Formula & Space group & System & Functional & Theoretical widest band gap in the vicinity of the Fermi level [eV] & Theoretical gap between the highest occupied and lowest unoccupied levels [eV] \\
\hline
ordered Mg$_{0.25}$Cd$_{0.5}$Zn$_{0.25}$O & Pm, monoclinic & Y atom occupying a Mg lattice site (Y$_{\mathrm{Mg}}$), substitution level 1/4 & DFT-r2SCAN & 0.934 & 0.000 \\